First-principles data

A Zn atom (bonded to 4 O at 1.96 to 2.09 Å) in amorphous InGaZnO4 of low density (5.53 g/cm³) (defect-free, quenched sample 7) was studied in HSE06 on r2SCAN geometries (remark: such values missed their lab check; a learned potential made the glass), where its ⁶⁷Zn NMR quadrupolar coupling parameter C_Q equals -27.3 MHz.